C5H9NO3S (P1, #1), at 1.5 GPa | r2SCAN+D3(BJ) | calculated smallest valence-to-conduction band gap at the same k-point: 4.573 eV
In2BAl2P5 (I-4m2, #119) | optB86b-vdW (remark: doubtful: it includes the strain energy of another functional's geometry) | E_form: -0.23 eV per atom
CoTa (P4/nmm, #129), on the lattice of TaRh | PBEsol | magnetic moment per atom: 0.30 μ_B/atom
ordered Cd0.5Zn0.5CuO2 (Pmmm, #47) | TASK | mean density of states in a window of roughly ±0.2 eV centred on E_F: 0.406 states/eV per atom
Fe3Ba2O5 (Immm, #71) | SevenNet-0 (machine-learned potential) | Voigt–Reuss–Hill shear modulus: 32.53 GPa | Young's modulus (Voigt–Reuss–Hill average): 87.50 GPa | Voigt-Reuss-Hill Poisson ratio ν_VRH: 0.345 | longitudinal sound speed in the polycrystalline material: 4.897 km/s | polycrystalline shear wave velocity: 2.383 km/s | θ_D from the mean sound velocity: 322.2 K
Cu2Ni3Co (P3m1, #156), +2.4% uniaxial strain along [11-20], other dimensions held | PBEsol+DMFT | largest paramagnetic-state d-shell local moment at long times: 1.092 Bohr magnetons | largest unscreened (instantaneous) d-shell local moment: 1.709 Bohr magnetons | quasiparticle mass renormalisation: 2.399
Mn2PbCl6 (P-31m, #162), +1% uniaxial strain along [0001] | HSE06 | calculated bandgap: 4.12 eV
VCr2CdO6 (R3, #146), +1% uniaxial strain along [11-20] | r²SCAN | volume per atom: 10.5 Å³/atom
Sn6AgBa (P4/mmm, #123) | HSE06 (remark: doubtful: it includes the strain energy of another functional's geometry) | E_form: -0.14 eV per atom
LuOBr (Pmmn, #59) | r2SCAN+D3(BJ) | m_e*: 0.48 m₀
MgPbS2 (Pmmn, #59) | HSE06 | E_form: -0.95 eV per atom
Ga3Co2Mg2 (C2/m, #12), +2% biaxial strain in the (001) plane | r²SCAN | longest Ga–X distance (X = first-shell neighbor): 3.220 Å | strain component in the direction normal to (001): -1.898 %
W3SeS (Cmcm), on the lattice of Nb3SeS | r2SCAN+D3(BJ) | calculated bandgap: 0.00 eV
Sc4RuCo3 (P4/mmm) | PBEsol | calculated bandgap: 0.00 eV
CoMn2Ge (P4/mmm, #123) | optPBE-vdW | calculated bandgap: 0.00 eV
Cu4Au2Pt (Cmmm, #65) | r²SCAN | mean density of states in a window of roughly ±0.2 eV centred on E_F: 0.309 states/eV per atom
Pd12WMg3 (P4/mmm, #123), at 3 GPa | EAM (force field) | volume per atom: 15.7 Å³/atom
IrFeBaO6 (P312, #149), at 1.5 GPa | CHGNet 0.3.0 (machine-learned potential) | C44: 20.25 GPa | Voigt-Reuss-Hill Poisson ratio ν_VRH: 0.372 | longitudinal sound speed in the polycrystalline material: 3.947 km/s | polycrystalline shear wave velocity: 1.780 km/s | θ_D from the mean sound velocity: 241.9 K
Bi2MnO6 (P-31m, #162) | PET-OMat-S (machine-learned potential) (remark: not the ground state) | volume per atom: 14.0 Å³/atom
C10H6Cl2AuI4N2 (P-1, #2), -2% biaxial strain in the (001) plane | rVV10 | volume per atom: 17.4 Å³/atom
Zn7Pt (Fm-3m, #225), +0.5% biaxial strain in the (110) plane | r²SCAN | longest Pt–X distance (X = first-shell neighbor): 2.720 Å
TaWIr3Co3 (Amm2), at 10 GPa | r²SCAN | magnetic moment per atom: 0.33 μ_B/atom
CaTaNO2 (P4mm) | r²SCAN | E_form: -2.58 eV per atom
Ga3Al3S6TeSe2 (Cm, #8) | TASK | hole conductivity effective mass (directional harmonic mean): 0.793 m₀